{"formula": "HfZrCN", "sg": "P4/mmm", "xc": "PET-OMat-S (machine-learned potential)", "arithmetic mean of the Voigt and Reuss shear moduli [GPa]": 166.2, "aggregate Young's modulus Y (VRH) [GPa]": 404.4, "second-order elastic constant C11 [GPa]": 449.8, "second-order elastic constant C12 [GPa]": 156.0, "second-order elastic constant C13 [GPa]": 103.8, "second-order elastic constant C33 [GPa]": 512.2}